[r2SCAN] ULi₃O₄ [I4/mmm], +3% uniaxial strain along [100]: cell volume per atom = 10.6 Å^3/atom
[PBEsol] IrGe [Pnma]: lowest q = 0 optical phonon frequency ν_opt (minus sign if imaginary) = 68.66 cm^-1